Computed values

Within HSE06 on r²SCAN geometries, an O atom (bonded to 1 In, 1 Ga and 1 Zn; 3.16 Å from the defect) at interstitial H (charge -1; as H on metal; nearest metals Zn at 1.6 Å, Zn at 1.7 Å, Ga at 2.5 Å, Ga at 2.8 Å and In at 3.5 Å) in amorphous-phase InGaZnO4 (remark: such values missed their lab check; a learned potential made the glass; usually not the lowest form at this charge; includes a lasting rearrangement of the glass) is found to have a quadrupole coupling C_Q of ¹⁷O of 5.54 MHz.